CuSbBr4 (P2/m, No. 10) by DFT (LDA) => shortest Cu nearest-neighbour distance 2.532 angstrom, d_max from Cu to its first coordination shell 2.640 angstrom